Simulation summary

DFT (PBEsol) predicts that ScInSi₂O₇ (C2, monoclinic) has a mean separation ⟨d⟩ between scandium and its 6 closest neighbors of 2.116 Å and a mean separation ⟨d⟩ between indium and its 6 closest neighbors of 2.180 Å.